First-principles data

Crystal  Space group  Case  Method  Remark  Result
the reaction Si2H6* → SiH3SiH2* + H* on Si-terminated tetragonal MoSi2(112) precovered with 4.8 Cl per nm²  -  1.24 nm² cell  optB88-vdW//rev-vdW-DF2  the same calculation in rev-vdW-DF2 missed its lab check on clean surfaces' barriers; the surface itself rearranges; the layer rearranges into a higher form than its reference, and a lower one may exist; only an estimate, as no saddle converged  barrier height from the adsorbed reactant to the transition state 0.46 eV; transition-state energy relative to the separately adsorbed products 0.78 eV; transition-state energy relative to that on the clean surface, both referenced to the gas phase -0.02 eV
InGaZnO4 in a low-density amorphous state at 4.75 g/cm³  -  Ga atom (bonded to 4 O; 3.61 Å from the defect) at an O vacancy holding two H (charge 0; as two H on metals; the missing O was bonded to 2 In, 1 Ga and 1 Zn; nearest metals In at 2.0 Å, Ga at 2.3 Å, Zn at 2.6 Å, In at 2.6 Å and Zn at 3.5 Å)  HSE06 on r²SCAN geometries  such values missed their lab check; a learned potential made the glass; includes a lasting rearrangement of the glass  C_Q(⁷¹Ga) 23.9 MHz
β-Ga2O3  C2/m  Be on Ga's site next to interstitial Li, charge +1, spin 1/2, on the Ga site with 4 O at a mean 1.84 Å, about Cs symmetry, nucleus: Be with 3 O at 1.56 to 1.58 Å and 1 Li at 2.34 Å, part of the defect, 2.74 Å from the atom with the most spin  PBEsol on HSE06 geometries  -  ⁹Be isotropic hyperfine interaction constant a 0.93 MHz; axial component b of the beryllium-9 hyperfine tensor (A∥ = A_iso + 2b) -0.19 MHz; quadrupole interaction constant eQV_zz/h for ⁹Be 1.93 MHz; Voronoi atomic spin population ρ -0.003 electrons
amorphous In-Ga-O with In:Ga = 3:1  -  In atom (with a share of the trapped electrons; neighbours O at 2.13, 2.16, 2.22 and 2.23 Å; nearest metal Ga at 2.68 Å; 1.6 Å from the defect) at an O vacancy (charge 0; the missing O was bonded to 2 In and 1 Ga; nearest metals In at 1.6 Å, Ga at 1.6 Å, In at 2.3 Å, In at 3.2 Å and Ga at 3.5 Å)  HSE06 on r²SCAN geometries  such values missed their lab check, which had only other elements; a learned potential made the glass  C_Q (e²qQ/h) of ¹¹⁵In -156 MHz; electric field gradient asymmetry parameter 0.71
the reaction Si2Cl6* → 2 SiCl3* on Si-terminated CoSi2(111) precovered with 5.4 Co per nm²  -  1.12 nm² cell  harmonic transition-state theory on rev-vdW-DF2  this method missed its lab check on clean surfaces' barriers; the path may rise further; only an estimate, as no saddle converged; may be too fast, as any rise to the separated fragments isn't counted  log₁₀ of the forward rate constant k_f (s⁻¹) at 200 °C 11.4; log₁₀ of the forward rate constant k_f (s⁻¹) at 300 °C 11.6; log₁₀ of the forward rate constant k_f (s⁻¹) at 400 °C 11.7; log10 of the fraction of gas-phase collisions with the surface that lead to reaction at 300 °C 0.0
HfO2/nitrided SiO2 on Si(001)  -  Si dangling bond (backed by two Si and one O) with added F (charge 0; 0.2 Å into the amorphous SiO2 from the Si/SiO2 interface at the channel's lower face; nearest its centre are F at 0.8 Å, Si at 0.8 Å and O at 2.0 Å) in a stack  PBEsol on HSE06 geometries  atoms' shifts narrowly missed their lab check; one small model of the interface  initial-state Si 2p BE with the defect minus that without it, for one atom 0.8 Å from the defect center 0.63 eV; initial-state O 1s BE with the defect minus that without it, for one atom 2.0 Å from the defect center 0.12 eV; defect-induced Si 2p core-level binding energy shift (initial-state approximation, mean of 2 atoms at 2.7 Å from the defect centre) 0.00 eV; initial-state Si 2p BE with the defect minus that without it, for one atom 3.6 Å from the defect center 0.06 eV; initial-state O 1s BE with the defect minus that without it, for one atom 3.6 Å from the defect center -0.08 eV; initial-state O 1s BE with the defect minus that without it, for one atom 3.8 Å from the defect center 0.00 eV
diamond-cubic Ge  Fd-3m  I on Ge's site  r2SCAN  -  QTAIM charge of the I atom with the defect in the -1 charge state -0.29 e
clean RuAl(110)  -  ordered monolayer of the alkyne C8H6 (R-C≡CH → RCC* + ½ H2, R = phenyl), packing density 3.99 molecules/nm², 2 per supercell  r²SCAN+rVV10 on rev-vdW-DF2 geometries  not checked against measurements; r2SCAN+rVV10's magnetism here may be an artefact  energy of reaction per attached molecule starting from the unfunctionalised substrate and the gas (negative if downhill) -2.76 eV; WF of the uncoated surface 4.81 eV
Ir atom inserted into amorphous Hf2Si2O5N2  -  charge 0 e, most stable site in each amorphous cell, cell-averaged  DD-PBE0 on r²SCAN geometries  not checked against measurements; a learned potential made the glass  insertion energy relative to an isolated Ir atom -3.71 eV
cassiterite (SnO2)  -  Al-In pair (Al_Sn–In_Sn), charge -1, spin 1/2, about Cs symmetry, nucleus: Sn with 6 O at 2.06 to 2.10 Å, 3.56 Å from the atom with the most spin  r²SCAN on HSE06 geometries  -  Voronoi atomic spin population ρ -0.001 electrons
O vacancy near the interface of a-SiO2 on ML MoS2  -  4.5 Å into the amorphous SiO2 from interface 1, total charge 0, reaction: Si-Si + a free H atom → Si• + H-Si, or a bridge of H  RPBE  one path at one site in one model; may include a change elsewhere in the stack; not checked against measurements  final-state energy vs. neutral site plus a gas-phase H atom -0.67 eV
monoclinic HfO2  P21/c  La on Hf's site next to Nb on Hf's site, charge -1, spin 1/2, about C1 symmetry, nucleus: O with 3 Hf at 2.07 to 2.32 Å, 1 Nb at 2.27 Å and 1 O at 2.37 Å, 2.27 Å from the atom with the most spin  HSE06  the sign means little, as η is near 1  e²qQ/h for ¹⁷O 1.33 MHz; asymmetry parameter η 0.90
Ge4SeS3  #2  Ag in an interstitial position (Ag_i), atomically ordered alloy  HSE06  a lower state may be missing; less sure for a partly filled d or f shell; this method missed its lab check  E(+1/-1) - E_VBM 1.18 eV; E_CBM - E(+1/-1) 0.46 eV
monolayer of MoS2, then modified (added F: 2.9 per nm²)  -  recoil ejection of MoF3S from the surface, kick along the outward normal to the group MoF3S as a whole, which has 1 Mo-S bond to the surface and whose Mo lies 1.57 Å below the highest atom, 1.40 nm² cell at 0 K, one trajectory after a recoil of 2.295 eV  r²SCAN molecular dynamics  -  m(MoF3S) within the atomic spheres at t = 37.46 fs 0.00 Bohr magnetons; m(MoF3S) within the atomic spheres at t = 83.23 fs 0.53 Bohr magnetons; m(MoF3S) within the atomic spheres at t = 158.42 fs 0.96 Bohr magnetons
RuO2  P42/mnm  cleavage on the (101) plane, rutile-type structure, cut between atomic planes 0.99 Å apart, with O outermost on both sides  RPBE on rescaled r²SCAN geometries  not checked against measurements; alternating moments, which are left out, would lower it  rigid W_sep (both faces together, unrelaxed) 2.69 J/m²; peak cohesive stress in unrelaxed cleavage, approximated by the stress at r2SCAN's peak-stress opening 30.2 GPa
(Al, W):HfO2, antipolar orthorhombic Pbca, Al/(all cations) = 6.25%, W/(all cations) = 3.12%  -  unstressed, disorder represented by a single Hf29Al2WO64 quasirandom cell  r²SCAN+rVV10  not checked against measurements  minimum pseudocubic lattice parameter 4.963 Å; intermediate edge length of the pseudocubic cell 5.030 Å; pseudocubic long-axis length 5.190 Å
CH3CH(CH3)NCCH3 adsorbed on Al/Cu-terminated θ-CuAl2(101)  -  -  optB88-vdW//rev-vdW-DF2  the same calculation in rev-vdW-DF2 missed its lab check  E_f [CH4(g)/NH3(g)/H2(g) reference] 3.40 eV
reaction Ni(CH2CHCH2)2(g) + 3 Al(CH3)3(g) → NiAl(s) + 2 Al(CH2CHCH2)(CH3)2(g) + 5/4 C2H4(g) + 5/2 CH4(g)  -  -  CCSD(T) with measured sublimation enthalpies and rev-vdW-DF2's formation energy of the solid  -  reaction enthalpy at 298 K -2.08 eV
Si-O acid-hydrolysis TS2 of the SiO2 cluster model SiF3-OSiH3 with H3O⁺ in water  -  6 further explicit waters, etchant at 1 mol/L, associative path; at this point: H transfer  B3LYP-D4/C-PCM  -  length of the Si–O bond to the leaving group 1.640 Å; imaginary frequency (absolute value) 268 cm⁻¹
diffusion of Co along the Cu(111)–α-quartz SiO2(0001) coincidence boundary, SiO2 being O-terminated  -  4:1 coincidence cell, rotation angle 0°, SiO2 strained by 2.8% and 2.8%  RPBE  the same calculation in r2SCAN missed its lab check; an idealized interface  Q along [1-21] (formation + migration) 1.38 eV
hydrogenated amorphous silicon carbide (SiC:H) with 42% H (modelled as Si40C44H60)  -  reaction Si-CH3 + H2S → Si-SH + CH4 of one molecule with one Si-CH3 bond, at the bond with the lowest transition state found  r²SCAN+rVV10  barely checked against measurements; the glass is a bond-switching model; probably about 0.2 eV too low, to judge by coupled cluster on molecules  ΔE‡ relative to the molecule's lowest minimum beside the bond 1.92 eV
AbA AbA-stacked bilayer of MoSSe (S-Mo-Se from the bottom) over MoSSe (Se-Mo-S from the bottom)  -  out-of-plane pressure of 2 GPa, stacking labeled bottom to top, anions in uppercase  LDA  not checked against measurements  ΔH relative to AbA BcB 156.59 meV per unit cell; vertical distance between the nearest atomic planes of adjacent layers 3.360 Å
polar o-ZrO2 with 6.25% of the cations replaced by Lu and 1.56% of the O sites left vacant as compensation  -  biaxially strained (0%) (111) film, single Zr30Lu2O63 SQS, coherent polarization reversal through the tetragonal structure  HSE06 on r²SCAN+rVV10 geometries  not checked against measurements  transition-state energy for polarization switching, relative to the initial polar state 31.3 meV per formula unit
H interstitial near the a-SiO2/β-Ga2O3(-201) interface  -  1.6 Å from interface 2 in a-SiO2, bonded to 1 O for q = +1 and to 1 Ga for q = -1  HSE06  one site in one model; one charge is only metastable; the H stays a proton, with its electrons on the stack's own atoms; not converged with the cell's size; its depth differs with its charge; this method missed its lab check; includes rebonding  vertical level above valence band of β-Ga2O3 (charge 0 to +1) 1.64 eV; lattice relaxation energy following the vertical 0 → +1 transition 4.13 eV; mass-weighted displacement ΔQ between charge states +1 and 0 22.8 amu^½ Å